With HSE06 hybrid DFT, we obtain for Y3Bi5O4 [C2] (on the lattice of Y3Sc5O4) a calculated band gap of 0.00 eV.
Calculations on Y2S3 (yttrium sulfide) [Fddd] with DFT (PBEsol) (remark: without LO-TO splitting) yield a highest optical phonon frequency at Γ of 327 cm⁻¹.